With r2SCAN+rVV10, we obtain for a (1 1 0) slab of Li₂NiIn [F-43m, #216] (10.8 Å thin film) a workfunction of 3.89 eV.
With HSE06 hybrid DFT, we obtain for a (1 0 0) slab of Ca₂MgNi₂ [Immm, #71] (10.3 Å thin film) a workfunction of 2.96 eV.
With DFT (PBEsol), we obtain for the (100) surface of Mo2As3 [P21/m] (12.0 Å film) a workfunction of 5.11 eV.
With HSE12s+SOC, we obtain for a (1 1 0) slab of Ta₃MoSi₂ [Fmm2, #42] (8.7 Å thin film) a workfunction of 3.99 eV.
With HISS, we obtain for a (1 1 0) slab of LiNi₂Si [Fm-3m, #225] (5.8 Å thin film) a workfunction of 3.81 eV.
Calculations on a thin film exposing the (0001) face of Ta₂WCo₉ (around 12 Å thick, {111} surface in the parent cubic setting) with HSE06 hybrid DFT yield a workfunction of 5.07 eV.
With r2SCAN+SOC, we obtain for a (10-11) slab of Au₄InGa₂ [R-3m, #166] (10.9 Å thin film) a workfunction of 4.55 eV.
Calculations on the (110) surface of CoNi2Cu [P4/mmm] (7.0 Å film) with HSE06 hybrid DFT (remark: doubtful: the run may have ended in a false, metastable or unconverged electronic or spin state) yield a workfunction of 4.23 eV.